Simulation summary

[rev-vdW-DF2//r2SCAN+rVV10] H-terminated Si(001)-(2×1) except at the reaction site, reaction C2H4(g) → C2H4* (addition to dangling bonds; one C atom bonds to each site) at the two atoms of one dimer (bare Si and bare Si), 2.36 nm² cell (remark: r2SCAN+rVV10 missed its lab check on barriers): surface reaction barrier from the adsorbed reactant, E_act = 0.10 eV, TS energy vs. separated reactants = -0.52 eV, reverse barrier = 1.65 eV
[PBE0-D3(BJ) on r2SCAN+rVV10 geometries] a-SiO2 (1 OH per 6 Si, Si36O75H6 supercell), reaction Si-O + HF → Si-F + H-O of one molecule with one Si-O bond, at one 1.64 Å bond picked for a low transition state, with the attacked Si bonded to 4 O, and the leaving O to 2 Si at an angle of 120° to the bond (remark: barely checked against measurements; the glass is a bond-switching model; probably about 0.2 eV too low, to judge by coupled cluster on molecules): transition-state energy above the molecule's lowest state beside the bond = 1.06 eV